Within r2SCANh, ZnGaAsS [R3m] is found to have a calculated electronic band gap of 2.05 eV.
Within HSE06, AgMg$_2$GaSe$_4$ [Pmn2$_1$] is found to have a calculated electronic band gap of 2.56 eV.
Within r2SCAN+rVV10, LaBiTe [Pnma] is found to have a calculated electronic band gap of 0.37 eV.
LiBaSbS$_3$ [Pbam] was studied in r²SCAN, where its calculated electronic band gap equals 2.29 eV.
Within r²SCAN, Mn$_2$Fe$_4$Ga$_2$C [P4/mmm] is found to have a calculated electronic band gap of 0.00 eV.
Within r²SCAN, BaTi$_5$O$_{11}$ [P2$_1$/c] is found to have a calculated electronic band gap of 3.14 eV.
Y$_2$Ge$_2$O$_7$ [P2$_1$/m] was studied in HSE06, where its calculated electronic band gap equals 5.62 eV.
zinc-blende BeS was studied in DD-r2SCANH, where its calculated electronic band gap equals 4.78 eV. Experimentally, it has a band gap of 5.5 eV.
tetragonal Be2PbGeSb4 [I-4] was studied in HSE06, where its calculated electronic band gap equals 0.00 eV.
ordered Mg$_{0.25}$Hg$_{0.25}$Cd$_{0.5}$Se [I$\bar{4}$2m] was studied in r²SCAN, where its calculated electronic band gap equals 1.12 eV.
BaZnO$_2$ [P3$_1$21] was studied in r²SCAN, where its calculated electronic band gap equals 2.86 eV.
BaSb$_2$O$_6$ [Cmcm] was studied in HSE06, where its calculated electronic band gap equals 3.40 eV.
Within GW (G₀W₀@r2SCAN), LiScO$_2$ [I4$_1$/amd] is found to have a calculated electronic band gap of 6.78 eV.
Hf3AlO [Cmcm] was studied in PBEsol, where its calculated electronic band gap equals 0.00 eV.
Within r²SCAN, TiTaSi$_4$ [Amm2] is found to have a calculated electronic band gap of 0.00 eV.
Within r2SCAN0, scheelite LiYF$_4$ is found to have a calculated electronic band gap of 11.67 eV. Experiment gives LiYF4 (I41/a) a band gap of 10.0 eV (scheelite).
K$_2$La$_2$O(BO$_3$)$_2$ [P2$_1$/c] was studied in HSE06, where its calculated electronic band gap equals 5.87 eV.
SmAlO3 [Pnma] was studied in HSE06 (remark: 4f levels left out), where its calculated electronic band gap equals 6.08 eV.
Within HSE06, CaCd$_2$Se$_3$ [Imm2] is found to have a calculated electronic band gap of 2.38 eV.
Within HSE06, ScInSe$_3$ [Cmc2$_1$] is found to have a calculated electronic band gap of 1.39 eV.
Within r²SCAN, Sm$_9$Ga$_4$ [I4/m] (remark: 4f levels left out) is found to have a calculated electronic band gap of 0.00 eV.
Within HSE06, TlP [C2/m] is found to have a calculated electronic band gap of 0.00 eV.
Within r²SCAN, Fe$_{13}$Rh$_3$ [P4/mmm] is found to have a calculated electronic band gap of 0.00 eV.
Ag$_2$CdGeS$_4$ [I$\bar{4}$] was studied in r2SCAN+rVV10, where its calculated electronic band gap equals 1.22 eV. Experiment gives Ag2CdGeS4 (orthorhombic, Pna2_1, Pna21) a band gap of 2.32 eV.
Within HSE06, ordered Mg$_{0.25}$Cd$_{0.5}$Zn$_{0.25}$Te [I$\bar{4}$2m] is found to have a calculated electronic band gap of 2.06 eV.
Within r²SCAN, Mn$_7$GeN$_2$ [P4/mmm] is found to have a calculated electronic band gap of 0.00 eV.
Lu$_2$HgO$_4$ [P$\bar{3}$m1] was studied in HSE06, where its calculated electronic band gap equals 3.53 eV.
cubic double perovskite Sr$_2$AlNbO$_6$ was studied in r2SCANh, where its calculated electronic band gap equals 4.37 eV.
Li7W5O16 [P1] was studied in r2SCAN+U, where its calculated electronic band gap equals 1.70 eV.
ordered ZnTe$_{0.25}$Se$_{0.75}$ [P$\bar{4}$3m] (start: HSE06) was studied in G₀W₀@HSE06 with spin-orbit coupling, where its calculated electronic band gap equals 2.42 eV.
BiCoTeO$_6$ [P$\bar{3}$1c] was studied in HSE06, where its calculated electronic band gap equals 3.26 eV.
Within HSE06, Bi$_3$RuO$_7$ [C222$_1$] is found to have a calculated electronic band gap of 1.07 eV.